DFT results

When an ordered monolayer of the amine C8H19N (R-NH2 → RNH2*, R = octyl) on clean Ir(111) (1-molecule cell, 3.93 molecules/nm²) is calculated with rev-vdW-DF2 (remark: this kind of calculation missed its lab check; such tilts were far too large), the chain tilt angle from the surface normal is 48 deg. We ran rev-vdW-DF2 on an ordered monolayer of the alcohol C10H5F17O (R-OH → RO* + H*, R = 1H,1H,2H,2H-perfluorodecyl, H* on a surface anion) on clean rutile GeO₂(110) (1-molecule cell, 2.8 molecules/nm²) (remark: this kind of calculation missed its lab check; sensitive to the slab's thickness; such tilts were far too large) and found that its chain tilt angle from the surface normal is 47 deg. When an ordered monolayer of the carboxylic acid C11H5F17O2 (R-COOH → RCOO* + ½ H2, R = 1H,1H,2H,2H-perfluorodecyl) on clean Al(111) (1-molecule cell, 2.9 molecules/nm²) is calculated with rev-vdW-DF2 (remark: this kind of calculation missed its lab check; such tilts were far too large), the chain tilt angle from the surface normal is 48 deg. We ran rev-vdW-DF2 on an ordered monolayer of the alcohol C10H5F17O (R-OH → RO* + ½ H2, R = 1H,1H,2H,2H-perfluorodecyl) on clean Cu(111) (1-molecule cell, 3.04 molecules/nm²) (remark: this kind of calculation missed its lab check; such tilts were far too large) and found that its chain tilt angle from the surface normal is 45 deg. When an ordered monolayer of the sulfonic acid C18H38O3S (R-SO3H → RSO3* + ½ H2, R = octadecyl) on clean Au(111) (1-molecule cell, 3.43 molecules/nm²) is calculated with rev-vdW-DF2 (remark: this kind of calculation missed its lab check; such tilts were far too large; without the herringbone reconstruction), the chain tilt angle from the surface normal is 52 deg. We ran rev-vdW-DF2 on an ordered monolayer of the phosphonic acid C12H27O3P (R-PO(OH)2 → RPO3* + H2, R = dodecyl) on clean Ag(111) (1-molecule cell, 3.47 molecules/nm²) (remark: this kind of calculation missed its lab check; such tilts were far too large) and found that its chain tilt angle from the surface normal is 50 deg. When an ordered monolayer of the carboxylic acid C5H10O2 (R-COOH → RCOO* + ½ H2, R = butyl) on clean Re(0001) (1-molecule cell, 3.81 molecules/nm²) is calculated with rev-vdW-DF2 (remark: this kind of calculation missed its lab check; such tilts were far too large), the chain tilt angle from the surface normal is 74 deg. When an ordered monolayer of the carboxylic acid C8H8O2 (R-COOH → RCOO* + H*, R = benzyl, H* on a surface anion) on clean (001) surface of monoclinic WO₃ (1-molecule cell, 1.84 molecules/nm²) is calculated with rev-vdW-DF2 (remark: this kind of calculation missed its lab check; such tilts were far too large; protons moved, so the layer isn't quite the equation's product), the chain tilt angle from the surface normal is 75 deg. We ran rev-vdW-DF2 on an ordered monolayer of the carboxylic acid C12H25NO2 (R-COOH → RCOO* + ½ H2, R = 11-aminoundecyl) on clean Pt(111) (1-molecule cell, 5 molecules/nm²) (remark: this kind of calculation missed its lab check; such tilts were far too large) and found that its chain tilt angle from the surface normal is 32 deg. When an ordered monolayer of the carboxylic acid C12H25NO2 (R-COOH → RCOO* + ½ H2, R = 11-aminoundecyl) on clean Mo(110) (1-molecule cell, 3.58 molecules/nm²) is calculated with rev-vdW-DF2 (remark: this kind of calculation missed its lab check; such tilts were far too large; a carboxylate has bent over, and binds through its carbon too), the chain tilt angle from the surface normal is 52 deg. We ran rev-vdW-DF2 on an ordered monolayer of the phosphonic acid C4H11O3P (R-PO(OH)2 → RPO3H* + ½ H2, R = butyl) on bare NiAl(110) surface (1-molecule cell, 4.33 molecules/nm²) (remark: this kind of calculation missed its lab check; such tilts were far too large) and found that its chain tilt angle from the surface normal is 37 deg. When an ordered monolayer of the phosphonic acid C18H39O3P (R-PO(OH)2 → RPO3H* + H*, R = octadecyl, H* on a surface anion) on bare GaN(10-10) (3.04 molecules per nm², 1 per cell) is calculated with rev-vdW-DF2 (remark: this kind of calculation missed its lab check; such tilts were far too large; protons moved, so the layer isn't quite the equation's product), the chain tilt angle from the surface normal is 58 deg. We ran rev-vdW-DF2 on an ordered monolayer of the amine C10H6F17N (R-NH2 → RNH2*, R = 1H,1H,2H,2H-perfluorodecyl) on clean Ru(0001) (1-molecule cell, 2.27 molecules/nm²) (remark: this kind of calculation missed its lab check; such tilts were far too large) and found that its chain tilt angle from the surface normal is 57 deg. When an ordered monolayer of the alkyne C14H26 (R-C≡CH → RCC* + ½ H2, R = dodecyl) on clean Ni(111) (1-molecule cell, 3.85 molecules/nm²) is calculated with rev-vdW-DF2 (remark: this kind of calculation missed its lab check; such tilts were far too large), the chain tilt angle from the surface normal is 46 deg.